Simulation summary

magnesium metavanadate [C2/m] by DFT-PBE → energy of formation -2.47 eV/atom